First-principles data

KAlP2S6 in #43 by r2SCAN+SOC => magnitude of the valence-band spin splitting 4 meV, spin-orbit-induced spin splitting in the conduction band 0.00 meV
Ba(OH)Br (barium hydroxybromide) in #62 by r2SCAN+SOC => magnitude of the valence-band spin splitting 0.00 meV, valence-band spin-splitting constant 0.00 eV Å, spin-orbit-induced spin splitting in the conduction band 0.00 meV, k-linear conduction-band spin-splitting coefficient 0.00 eV Å
CsAg3S2 in #12 by r2SCAN+SOC => magnitude of the valence-band spin splitting 0.00 meV, valence-band spin-splitting constant 0.00 eV Å, spin-orbit-induced spin splitting in the conduction band 0.00 meV, k-linear conduction-band spin-splitting coefficient 0.00 eV Å
NaInSnF6 in #102 by r2SCAN+SOC => magnitude of the valence-band spin splitting 1 meV, spin-orbit-induced spin splitting in the conduction band 14 meV
Sr3TeO6 (strontium orthotellurate) in #148 by r2SCAN+SOC => magnitude of the valence-band spin splitting 0.00 meV, valence-band spin-splitting constant 0.00 eV Å, spin-orbit-induced spin splitting in the conduction band 0.00 meV, k-linear conduction-band spin-splitting coefficient 0.00 eV Å
LiThBr5 in #15 by r2SCAN+SOC => magnitude of the valence-band spin splitting 0.00 meV, valence-band spin-splitting constant 0.00 eV Å, spin-orbit-induced spin splitting in the conduction band 0.00 meV, k-linear conduction-band spin-splitting coefficient 0.00 eV Å
Rb2CaSe2 in #72 by r2SCAN+SOC => magnitude of the valence-band spin splitting 0.00 meV, valence-band spin-splitting constant 0.00 eV Å, spin-orbit-induced spin splitting in the conduction band 0.00 meV, k-linear conduction-band spin-splitting coefficient 0.00 eV Å
Rb2TlSb in #11 by r2SCAN+SOC => magnitude of the valence-band spin splitting 0.00 meV, valence-band spin-splitting constant 0.00 eV Å, spin-orbit-induced spin splitting in the conduction band 0.00 meV, k-linear conduction-band spin-splitting coefficient 0.00 eV Å
C14H7N3O6 in #13 by r2SCAN+SOC => magnitude of the valence-band spin splitting 0.00 meV, valence-band spin-splitting constant 0.00 eV Å, spin-orbit-induced spin splitting in the conduction band 0.00 meV, k-linear conduction-band spin-splitting coefficient 0.00 eV Å
BCl3 in P63/m by r2SCAN+SOC => magnitude of the valence-band spin splitting 0.00 meV, valence-band spin-splitting constant 0.00 eV Å, spin-orbit-induced spin splitting in the conduction band 0.00 meV, k-linear conduction-band spin-splitting coefficient 0.00 eV Å
Li2C5O5·2H2O in #15 by r2SCAN+SOC => magnitude of the valence-band spin splitting 0.00 meV, valence-band spin-splitting constant 0.00 eV Å, spin-orbit-induced spin splitting in the conduction band 0.00 meV, k-linear conduction-band spin-splitting coefficient 0.00 eV Å
C5H6N4O in #4 by r2SCAN+SOC => magnitude of the valence-band spin splitting 0.00 meV, spin-orbit-induced spin splitting in the conduction band 0.00 meV
Ba3AlP3 in #64 by r2SCAN+SOC => magnitude of the valence-band spin splitting 0.00 meV, valence-band spin-splitting constant 0.00 eV Å, spin-orbit-induced spin splitting in the conduction band 0.00 meV, k-linear conduction-band spin-splitting coefficient 0.00 eV Å
Rb2KAsBr6 in #225 by r2SCAN+SOC => magnitude of the valence-band spin splitting 0.00 meV, valence-band spin-splitting constant 0.00 eV Å, spin-orbit-induced spin splitting in the conduction band 0.00 meV, k-linear conduction-band spin-splitting coefficient 0.00 eV Å
Y3In2Ga3O12 garnet by r2SCAN+SOC => magnitude of the valence-band spin splitting 0.00 meV, valence-band spin-splitting constant 0.00 eV Å, spin-orbit-induced spin splitting in the conduction band 0.00 meV, k-linear conduction-band spin-splitting coefficient 0.00 eV Å
MoO3 in P4/nmm by r2SCAN+SOC => magnitude of the valence-band spin splitting 0.00 meV, valence-band spin-splitting constant 0.00 eV Å, spin-orbit-induced spin splitting in the conduction band 0.00 meV, k-linear conduction-band spin-splitting coefficient 0.00 eV Å
LaSe2F in #6 by r2SCAN+SOC => magnitude of the valence-band spin splitting 0.00 meV, valence-band spin-splitting constant 0.07 eV Å, spin-orbit-induced spin splitting in the conduction band 0.00 meV, k-linear conduction-band spin-splitting coefficient 0.05 eV Å
Li2ScAlS4 in #74 by r2SCAN+SOC => magnitude of the valence-band spin splitting 0.00 meV, valence-band spin-splitting constant 0.00 eV Å, spin-orbit-induced spin splitting in the conduction band 0.00 meV, k-linear conduction-band spin-splitting coefficient 0.00 eV Å
K2ZnSe2 in Ibam by r2SCAN+SOC => magnitude of the valence-band spin splitting 0.00 meV, valence-band spin-splitting constant 0.00 eV Å, spin-orbit-induced spin splitting in the conduction band 0.00 meV, k-linear conduction-band spin-splitting coefficient 0.00 eV Å
NaTl2YCl6 in #148 by r2SCAN+SOC => magnitude of the valence-band spin splitting 0.00 meV, valence-band spin-splitting constant 0.00 eV Å, spin-orbit-induced spin splitting in the conduction band 0.00 meV, k-linear conduction-band spin-splitting coefficient 0.00 eV Å
C10H8ClN3O4 in #4 by r2SCAN+SOC => magnitude of the valence-band spin splitting 0.00 meV, spin-orbit-induced spin splitting in the conduction band 0.00 meV
LaP5 (lanthanum pentaphosphide) in #11 by r2SCAN+SOC => magnitude of the valence-band spin splitting 0.00 meV, valence-band spin-splitting constant 0.00 eV Å, spin-orbit-induced spin splitting in the conduction band 0.00 meV, k-linear conduction-band spin-splitting coefficient 0.00 eV Å
CsN3S2O4 in #14 by r2SCAN+SOC => magnitude of the valence-band spin splitting 0.00 meV, valence-band spin-splitting constant 0.00 eV Å, spin-orbit-induced spin splitting in the conduction band 0.00 meV, k-linear conduction-band spin-splitting coefficient 0.00 eV Å
Cd4GeS6 (cadmium thiogermanate) in #9 by r2SCAN+SOC => magnitude of the valence-band spin splitting 0.00 meV, spin-orbit-induced spin splitting in the conduction band 0.00 meV
ScH2I3 in #194 by r2SCAN+SOC => magnitude of the valence-band spin splitting 0.00 meV, valence-band spin-splitting constant 0.00 eV Å, spin-orbit-induced spin splitting in the conduction band 0.00 meV, k-linear conduction-band spin-splitting coefficient 0.00 eV Å
RhSbO4 in P21/c by r2SCAN+SOC => magnitude of the valence-band spin splitting 0.00 meV, valence-band spin-splitting constant 0.00 eV Å, spin-orbit-induced spin splitting in the conduction band 0.00 meV, k-linear conduction-band spin-splitting coefficient 0.00 eV Å
C4H4Li2O6 (lithium tartrate) in #9 by r2SCAN+SOC => magnitude of the valence-band spin splitting 2 meV, spin-orbit-induced spin splitting in the conduction band 0.00 meV
Ca5Ta4O15 in P-3m1 by r2SCAN+SOC => magnitude of the valence-band spin splitting 0.00 meV, valence-band spin-splitting constant 0.00 eV Å, conduction-band spin-orbit splitting Δ_SO 0.35 eV, spin-orbit-induced spin splitting in the conduction band 0.00 meV, k-linear conduction-band spin-splitting coefficient 0.00 eV Å
SrGeS2 in Pmc21 by r2SCAN+SOC => magnitude of the valence-band spin splitting 9 meV, spin-orbit-induced spin splitting in the conduction band 9 meV, k-linear conduction-band spin-splitting coefficient 0.15 eV Å
K2Li2P2O7 in #15 by r2SCAN+SOC => magnitude of the valence-band spin splitting 0.00 meV, valence-band spin-splitting constant 0.00 eV Å, spin-orbit-induced spin splitting in the conduction band 0.00 meV, k-linear conduction-band spin-splitting coefficient 0.00 eV Å
Rb3AlP2 in #72 by r2SCAN+SOC => magnitude of the valence-band spin splitting 0.00 meV, valence-band spin-splitting constant 0.00 eV Å, spin-orbit-induced spin splitting in the conduction band 0.00 meV, k-linear conduction-band spin-splitting coefficient 0.00 eV Å
Ti2ON2 in #1 by r2SCAN+SOC => magnitude of the valence-band spin splitting 0.00 meV, spin-orbit-induced spin splitting in the conduction band 0.00 meV